Calculated properties

amorphous SiO₂ slab bearing 4.1 OH per square nanometer of surface, band of the O-H stretch of weakly hydrogen-bonded OH bonded to Si (2 modes per cell) at the reacting site after the step O-H* + O-MoCl4* → (O)2MoCl3* + HCl (earlier: MoCl5 binds at O-H and loses Cl as HCl), cell area 1.5 nm² | r2SCAN+rVV10 (remark: not checked against measurements; one small patch, and a learned potential made the glass; the product may have lower forms) | infrared intensity (per cell, field normal to the surface) 97 km/mol
bare amorphous InGaZnO₄ substrate, surface In atom (bonded to 4 O; 1.1 Å below the surface's top heavy atom) | r2SCAN on r2SCAN+rVV10 geometries (remark: one small patch, and a learned potential made the glass) | Bader charge of In (ground state) 1.81 e | Bader charge of In (with the core hole, counting its charge) 2.25 e
the aqueous cleavage of the Si-Si bond of Si(OSiH3)2(SiH3)-SiH3 (a cluster model of silicon under its native oxide) by F⁻, 3 further explicit waters, etchant at 1 mol/L, associative path | ωB97M-V/SMD//B3LYP-D4 (remark: this method missed its lab check) | electronic energy of the reactant complex relative to the separated reactants -51.1 kJ/mol | electronic energy of the first intermediate relative to the separated reactants (adduct) -56.4 kJ/mol | electronic energy of the second transition state relative to the separated reactants (Si-Si breaks) -26.7 kJ/mol | electronic energy of the second intermediate relative to the separated reactants (with the bond broken and a new group on the center) -33.6 kJ/mol | electronic energy of the third transition state relative to the separated reactants (H transfer) 6.3 kJ/mol | electronic energy of the product complex relative to the separated reactants -168.7 kJ/mol
free pair of neutral niobium and iridium atoms, most stable electronic state found, E = 0 for the dissociated atoms | scalar-relativistic ωB97M-V (remark: not checked against measurements) | interaction energy (0.35 Å apart) 10576.2 eV | interaction energy (0.4 Å apart) 7262.2 eV | interaction energy (0.45 Å apart) 5073.2 eV | interaction energy (0.5 Å apart) 3584.9 eV | interaction energy (0.6 Å apart) 1922.2 eV | interaction energy (0.7 Å apart) 1106.5 eV
non-crystalline In–Ga–Zn oxide with [In]:[Ga]:[Zn] = 2:1:1, Ga atom (bonded to 4 O; 3.46 Å from the defect) at an O vacancy (charge +2; the missing O was bonded to 2 In and 1 Ga; nearest metals In at 2.3 Å, Ga at 2.4 Å, In at 2.4 Å, In at 2.7 Å and Ga at 3.5 Å) | HSE06 on r2SCAN geometries (remark: such values missed their lab check; a learned potential made the glass; includes a lasting rearrangement of the glass) | quadrupole coupling C_Q of ⁷¹Ga 18.5 MHz
the gas-phase ion-pair formation e⁻ + WO(NH2) → W(NH2)⁺ + O⁻ + e⁻ | r2SCAN-D4//ωB97X-D3(BJ) (remark: not checked against measurements) | thermochemical threshold energy at 0 K 12.86 eV
wurtzite aluminum nitride, boron at the nitrogen position (BN), charge state +4, off-site B (interstitial–vacancy-like), free-carrier scattering neglected, defect concentration 1×10²⁰ cm⁻³, directionally averaged | PBEsol (partly with r2SCAN force constants) + T-matrix and Boltzmann transport (remark: the same calculation in r2SCAN missed its lab check on dopants that give free carriers) | lattice thermal conductivity at 300 K (with only the defect's mass change) 310 W/(m K)
PH₃/Si(100)-(2×1) with NH₂ and H on opposite ends of each dimer and every NH₂ on the same side of the row, not dissociated, surface concentration 0.85E14 cm-2 | rev-vdW-DF2//r2SCAN+rVV10 (remark: not checked against measurements) | adsorption energy (negative if bound) -0.21 eV
AlPt [P2₁3, #198], substrate-free layer, 0.34 nm thick, parallel to the (110) plane, film of 6 atomic layers, two Al-terminated surfaces cut 0.65 Å above the underlying Al/Pt layer, conduction along [001] at 300 K, site-projected using atomic spheres | DFT-r2SCAN | share of the ballistic conductance (layer 1 from the top, Al) 5.6 % | share of the ballistic conductance (layer 2 from the top, Al/Pt) 23.4 % | share of the ballistic conductance (layer 3 from the top, Pt) 18.6 % | share of the ballistic conductance (layer 4 from the top, Pt) 18.5 % | share of the ballistic conductance (layer 5 from the top, Al/Pt) 28.5 % | share of the ballistic conductance (layer 6 from the top, Al) 5.4 %
interstitial O in a stack of monoclinic HfO2(010) between Mo(110) electrodes with 5.6 more O per nm², 1.3 Å from the terminating plane of the electrode at interface 1, density per area 9.4×10¹³ cm⁻² | LAK (remark: one site in one model; not checked against measurements) | formation energy at the electrode's Fermi level (against O2 molecules) -3.81 eV
aqueous-phase reaction [Pd(H₂O)₄]²⁺ + C₂H₇NO → [Pd(C₂H₇NO)(H₂O)₂]²⁺ + 2 H₂O, ligand, in any protonation state: ethanolamine | LC-ωPBE-D3(BJ)/SMD//B3LYP-D4 with no outer waters (remark: the same calculation in ωB97M-V/SMD missed its lab check; the method's mean absolute error on like measurements is 8.8 log units) | log10 of the binding constant at 25 °C 18.6
Al₂O₃ (amorphous, 7.2 surface F per nm²), F atom (bonded to C, and to Al of the surface) of intact adsorbed CHF3, surface concentration Γ = 0.90 nm⁻² | r2SCAN+rVV10 (remark: one small patch, and a learned potential made the glass; the surface is metastable, as it has a lower form) | bond length F-C 1.45 Å | bond length F-Al (to the surface) 2.02 Å | height above the adsorbate-free surface's top heavy atom 0.1 Å
Si₃N₄ (silicon nitride), N recoil, β-Si₃N₄ type, PKA site: off 3-fold axes, CN = 3 (Si), cell: 182 atoms, 0 K, recoil angle to [101̄0] ≈ 3°, to a PKA→neighbor bond vector = 74°, impact parameter b = 0.2 Å for N at 4.2 Å along the recoil direction, E_PKA = 20.6 eV, one trajectory | HSE06 on r2SCAN geometries (remark: not checked against measurements) | energy stored in the relaxed damage 10.36 eV
gaseous RhCl(NH2)⁺, triplet, cation of: amidochlororhodium | PBE0-D3(BJ)//ωB97X-D3(BJ) | electronic energy of the quintet relative to the triplet 0.37 eV
wurtzite AlN(0001) film sandwiched between Ti-terminated TiN(111) electrodes under short-circuit conditions, single-domain film of 16 cation layers, sharp interfaces, rocksalt TiN electrodes strained to the film lattice | LDA on r2SCAN+rVV10 geometries (remark: not checked against measurements; sensitive to spin) | out-of-plane electric field in the film (negative if it opposes the polarization) 0.7 MV/cm
amorphous In-Ga-Zn oxide (In:Ga:Zn = 4:2:3), Ga atom (neighbours O at 1.82, 1.84 and 1.96 Å; H at 1.59 Å; nearest metal In at 3.20 Å; 1.59 Å from the defect) at an O vacancy holding two H (charge +2; as one H on metal and a hydroxyl; the missing O was bonded to 2 In and 2 Ga; nearest metals Ga at 1.8 Å, Ga at 2.2 Å, In at 2.4 Å, In at 2.5 Å and Zn at 3.5 Å) | HSE06 ΔSCF on r2SCAN geometries (remark: not checked against measurements; a learned potential made the glass; without the cell's charged background, about 0.2 eV higher per unit of positive charge) | core-level Ga 2p binding-energy shift (relative to its element's mean in the defect-free film) 0.60 eV